First-principles data

We ran RPBE//rev-vdW-DF2 on the reaction cyclo[C(C(C)2)CCC(CH3)(O)CHCH]* → cyclo[C(CC)CCC(CH3)(O)CHCH]* + C* on Ru(10-11) (remark: not checked against measurements) and found that its reaction energy (each species adsorbed separately) is -0.70 eV.